Computed values

At the r²SCAN+rVV10 level, a free-standing (011) film of 8 cation layers cut from monoclinic (P21/c) HfO2 (with 3 HF taken up on each face per 37 Å² cell) (remark: the same calculation in HSE06 missed its lab check; sensitive to the arrangement of H; the k-mesh can miss a band edge) shows an IP (bulk VBM, average of both sides) of 7.83 eV.

At the ωB97M-V//ωB97X-D3(BJ) level, the electron-induced loss of a singly charged bromine cation from gas-phase GeBrI3 leaving neutral GeI3 and 2 free electrons (remark: not checked against measurements) shows a thermodynamic energy threshold E_thr at 0 K of 14.56 eV.

At the r²SCAN with semicore states level, an O atom (bonded to 2 In and 1 Zn at 1.93 to 2.10 Å) in InGaZnO4 (amorphous, quench rate = 3 K/ps) (quenched structure 3, no defects) (remark: such values missed their lab check; a learned potential made the glass) shows a ¹⁷O NMR quadrupolar coupling parameter C_Q of 4.28 MHz.

According to PBEsol ΔSCF on r²SCAN+rVV10 geometries, a C atom (in C12H33HfN4; bonded to 2 H, N and C; C-N 1.48 Å, C-C 1.51 Å) of reacted Hf(NEtMe)4 (turned into C12H33HfN4 (with H from the slab, on O)) on silanol-terminated α-quartz SiO2(0001) slab (geminal SiOH: 9.7 nm⁻²) (surface coverage 0.70 nm⁻²) (remark: not checked against measurements; other products may be lower) has a XPS chemical shift of C 1s vs. C bonded to 2 H, N and C in Hf(NEtMe)4(g) of 0.66 eV.